Mo(NH)Cl<sub>3</sub>* dissociation to MoNCl<sub>3</sub>* and H* on the Mo/N termination of β-Mo<sub>2</sub>N(001) by harmonic transition-state theory on rev-vdW-DF2 (remark: this method missed its lab check on barriers) -> log10 of the backward rate constant in site⁻¹ s⁻¹ at 300 °C and unit coverages 3.0
Si<sub>2</sub>H<sub>6</sub>(ads) → SiH<sub>3</sub>SiH<sub>2</sub>(ads) + H(ads) on hexagonal MoSi<sub>2</sub>(10-11) (Si termination) by harmonic transition-state theory on RPBE//rev-vdW-DF2 (remark: a bond is so stretched that an adsorbate may be little more than its pieces; the saddle is mainly another motion than the bond's breaking) -> log10 of the backward rate constant in site⁻¹ s⁻¹ at 300 °C and unit coverages 5.1
dissociation of adsorbed Ti(CH<sub>3</sub>)Cl<sub>3</sub> into adsorbed TiCl<sub>3</sub> and CH<sub>3</sub> on Si-terminated C49 TiSi<sub>2</sub>(021) (lattice parameters a < c < b) by harmonic transition-state theory on r2SCAN+rVV10//rev-vdW-DF2 (remark: the same calculation in rev-vdW-DF2 missed its lab check on barriers; the surface itself rearranges; DFT didn't follow the whole path) -> log10 of the backward rate constant in site⁻¹ s⁻¹ at 300 °C and unit coverages -8.3
CH<sub>3</sub>CCHC(CH<sub>2</sub>)O_ad → CH<sub>3</sub>CCHCCH<sub>2</sub>_ad + O_ad on the (010) facet of ScSi terminated by both Sc and Si (axis lengths c < a < b) by harmonic transition-state theory on r2SCAN+rVV10//rev-vdW-DF2 (remark: the same calculation in rev-vdW-DF2 missed its lab check on barriers; the program warned about an electronic state) -> log10 of the backward rate constant in site⁻¹ s⁻¹ at 300 °C and unit coverages 0.5
SiCl<sub>3</sub>N(C(CH<sub>3</sub>)(NCH<sub>3</sub>))(CH<sub>3</sub>)* → Me-amd* + SiCl<sub>3</sub>* on the Co/Si-terminated CoSi(100) surface, Me-amd: N,N'-dimethylacetamidinate by harmonic transition-state theory on RPBE//rev-vdW-DF2 (remark: DFT didn't follow the whole path) -> log10 of the backward rate constant in site⁻¹ s⁻¹ at 300 °C and unit coverages -8.1, reactive sticking coefficient at 300 °C (log10) -16.7
the reaction Ru(acac)2(CO)2* → Ru(CH3C(O)CHC(CH2)O)(acac)(CO)2* + H* on Ru(0001) precovered with 15.7 Si per nm², 1.59 nm² cell, acac: acetylacetonate by harmonic transition-state theory on optB88-vdW//rev-vdW-DF2 (remark: the same calculation in rev-vdW-DF2 missed its lab check on clean surfaces' barriers; an adsorbed state may be short-lived; the search may have missed a lower arrangement of the layer; the barrier may be too low, as DFT didn't follow the whole path) -> log10 of the backward rate constant in site⁻¹ s⁻¹ at 300 °C and unit coverages -8.8
the reaction TaH3Cp2* → TaH3(Cp)* + (Cp)* on Si-terminated TaSi2(10-12) by harmonic transition-state theory on rev-vdW-DF2 (remark: this method missed its lab check on barriers; the surface itself rearranges; it probably has a faster way to split; DFT didn't follow the whole path) -> log10 of the backward rate constant in site⁻¹ s⁻¹ at 300 °C and unit coverages -4.9
dissociation step *CHCC → *CH + *C2 on the (110) facet of CoAl terminated by both Al and Co by harmonic transition-state theory on RPBE//rev-vdW-DF2 (remark: the program warned about an electronic state; the barrier may be too low, as DFT didn't follow the whole path) -> log10 of the backward rate constant in site⁻¹ s⁻¹ at 300 °C and unit coverages 6.0
the reaction Al(CH3)3* + TaCl5* → Al(CH3)3Cl* + TaCl4* on Al-terminated Al3Ta(110) by harmonic transition-state theory on r2SCAN+rVV10//rev-vdW-DF2 (remark: the same calculation in rev-vdW-DF2 missed its lab check on barriers; the program warned about an electronic state; further bonds break past the saddle) -> log10 of the backward rate constant in site⁻¹ s⁻¹ at 300 °C and unit coverages 1.7
dissociation step *Al(CH<sub>3</sub>)<sub>3</sub> → *Al(CH<sub>3</sub>)<sub>2</sub> + *CH<sub>3</sub> on the (110) facet of IrAl terminated by both Al and Ir by harmonic transition-state theory on r2SCAN+rVV10//rev-vdW-DF2 (remark: the same calculation in rev-vdW-DF2 missed its lab check on barriers; the path may not begin at the reactant's pose; no saddle was found on the path) -> log10 of the backward rate constant in site⁻¹ s⁻¹ at 300 °C and unit coverages 10.3, reactive sticking coefficient at 300 °C (log10) 0.0
the reaction SiCl2F2* → SiClF2* + Cl* on Si-terminated CoSi2(111) by harmonic transition-state theory on RPBE//rev-vdW-DF2 -> log10 of the backward rate constant in site⁻¹ s⁻¹ at 300 °C and unit coverages -1.8, reactive sticking coefficient at 300 °C (log10) -17.1
conversion of Ta(CH<sub>3</sub>)<sub>3</sub>(NH<sub>2</sub>)Cl<sub>2</sub>* + H* to Ta(CH<sub>3</sub>)<sub>2</sub>(NH<sub>2</sub>)Cl<sub>2</sub>* + CH<sub>4</sub>* on the N termination of ε-TaN(10-11) by harmonic transition-state theory on optB88-vdW//rev-vdW-DF2 (remark: the same calculation in rev-vdW-DF2 missed its lab check on barriers; the barrier may be far too high, as the path may not begin at the reactant's lowest pose; the path may not begin at the reactant's pose) -> log10 of the backward rate constant in site⁻¹ s⁻¹ at 300 °C and unit coverages -16.0
reaction Ti(NH2)(Cp)* + H* → Ti(NH2)* + CpH* on N/Ti-terminated TiN(100) by harmonic transition-state theory on r2SCAN+rVV10//rev-vdW-DF2 (remark: the same calculation in rev-vdW-DF2 missed its lab check on barriers; only an estimate, as no saddle converged) -> log10 of the backward rate constant in site⁻¹ s⁻¹ at 300 °C and unit coverages 12.0
reaction NH3* + F* → NH2* + HF* on Rh(111) precovered with 6.0 N per nm², 1.01 nm² cell by harmonic transition-state theory on optB88-vdW//rev-vdW-DF2 (remark: the same calculation in rev-vdW-DF2 missed its lab check on clean surfaces' barriers; the layer rearranges into a lower form than its reference; the layer has a lower arrangement that the search missed) -> log10 of the backward rate constant in site⁻¹ s⁻¹ at 300 °C and unit coverages 8.1
WO<sub>2</sub>Cl<sub>2</sub>* + AlH<sub>3</sub>* → AlH<sub>3</sub>Cl* + WO<sub>2</sub>Cl* on W(110) by harmonic transition-state theory on RPBE//rev-vdW-DF2 -> log10 of the backward rate constant in site⁻¹ s⁻¹ at 300 °C and unit coverages -7.0
C<sub>2</sub>H<sub>5</sub>* → CH<sub>3</sub>CH* + H* on the Si-terminated tetragonal WSi<sub>2</sub>(112) surface by harmonic transition-state theory on rev-vdW-DF2 (remark: this method missed its lab check on barriers; the surface itself rearranges; the barrier may be too low, as DFT didn't follow the whole path) -> log10 of the backward rate constant in site⁻¹ s⁻¹ at 300 °C and unit coverages 3.3
CH<sub>2</sub>C(CH<sub>2</sub>)NCHC* → CH<sub>2</sub>C(CH<sub>2</sub>)N* + CHC* on Ni-terminated δ-Ni<sub>2</sub>Si(100) (b < a < c) by harmonic transition-state theory on rev-vdW-DF2 (remark: this method missed its lab check on barriers) -> log10 of the backward rate constant in site⁻¹ s⁻¹ at 300 °C and unit coverages 2.2
elementary step IrH(CO)<sub>4</sub>* + * → IrH(CO)<sub>3</sub>* + CO* on Ir(111) by harmonic transition-state theory on rev-vdW-DF2 (remark: this method missed its lab check on barriers; it probably has a faster way to split; no saddle, as the path falls straight to the products; a reactant or product has no intact minimum) -> log10 of the backward rate constant in site⁻¹ s⁻¹ at 300 °C and unit coverages 2.1
AlH(CH3)2(ads) + TiI4(ads) → AlH(CH3)2I(ads) + TiI3(ads) on Al-terminated γ-TiAl(110) by harmonic transition-state theory on r2SCAN+rVV10//rev-vdW-DF2 (remark: the same calculation in rev-vdW-DF2 missed its lab check on barriers; an adsorbate has partly split; the energy of spin polarization is rev-vdW-DF2's; close to its periodic image, so may depend on the cell's size; only an estimate, as no saddle converged; the slab's lower magnetic state isn't used) -> log10 of the backward rate constant in site⁻¹ s⁻¹ at 300 °C and unit coverages -0.1
Cl atom transfer from adsorbed SiClF<sub>3</sub> to the Si-terminated NiSi<sub>2</sub>(111) surface, leaving SiF<sub>3</sub>* by harmonic transition-state theory on RPBE//rev-vdW-DF2 -> log10 of the backward rate constant in site⁻¹ s⁻¹ at 300 °C and unit coverages -2.0, reactive sticking coefficient at 300 °C (log10) -13.7
elementary step Al(CH<sub>3</sub>)<sub>2</sub>Cl* + RhF<sub>6</sub>* → Al(CH<sub>3</sub>)<sub>2</sub>ClF* + RhF<sub>5</sub>* on Al/Rh-terminated RhAl(110) by harmonic transition-state theory on RPBE//rev-vdW-DF2 (remark: no saddle, as the path falls straight to the products; further bonds break past the saddle) -> log10 of the backward rate constant in site⁻¹ s⁻¹ at 300 °C and unit coverages -21.1
decomposition of surface-bound HCOOH to surface-bound CHOH and O on Mo(110) already carrying 6.2 O adatoms per nm², 1.12 nm² cell by harmonic transition-state theory on RPBE//rev-vdW-DF2 (remark: the barrier may be too high, as the path starts above the reactants' lowest state) -> log10 of the backward rate constant in site⁻¹ s⁻¹ at 300 °C and unit coverages 3.0
AlCl2* + CuCl* → AlCl3* + Cu* on θ-CuAl2(001) (Al termination) by harmonic transition-state theory on RPBE//rev-vdW-DF2 (remark: the surface itself rearranges; a lower minimum than the products' lies just after the saddle) -> log10 of the backward rate constant in site⁻¹ s⁻¹ at 300 °C and unit coverages 9.5
Ni(tmeda)Cl<sub>2</sub>* + AlI<sub>2</sub>* → Ni(tmeda)Cl* + AlClI<sub>2</sub>* on the Al/Ni-terminated NiAl(110) surface, tmeda: tetramethylethylenediamine by harmonic transition-state theory on optB88-vdW//rev-vdW-DF2 (remark: the same calculation in rev-vdW-DF2 missed its lab check on barriers; a pose with a barely broken bond is lower; further bonds break past the saddle) -> log10 of the backward rate constant in site⁻¹ s⁻¹ at 300 °C and unit coverages 3.0